compound & symmetry & functional & formation enthalpy [eV/atom] & expt. \\
\hline
Pb₅AuLa & P4/mmm, #123 & DFT (r2SCAN) & -0.26 & - \\
TaCoSb & F-43m & DFT (r2SCAN) & -0.08 & - \\
TlHCO₂ & Pnna, #52 & DFT (r2SCAN) & -0.94 & - \\
AgRbClF₂ & I4/mcm, #140 & r2SCAN+rVV10 & -1.80 & - \\
Nb₂Hg₂O₆Se & Fd-3m, #227 & DFT (r2SCAN) & -1.91 & - \\
LiBrClO₂ & C2/m, #12 & r2SCAN+D4 & -0.63 & - \\
TaLi₅S₄Br₂ & Amm2, #38 & DFT (r2SCAN) & -1.46 & - \\
VLiO₃ & R-3c, #167 & DFT (r2SCAN) & -2.39 & - \\
TiLi₂TeO₆ & Pnn2, #34 & r2SCAN+rVV10 & -2.24 & - \\
Bi₂Au₂Cs & I4/mmm, #139 & DFT (PBE) & -0.18 & - \\
La2W3O12 & Pbcn & DFT (r2SCAN) & -2.82 & La2W3O12 (C2/c): formation enthalpy = -4540 kJ/mol \\
ZrLuTlF₁₀ & P2₁, #4 & DFT (r2SCAN) & -3.48 & - \\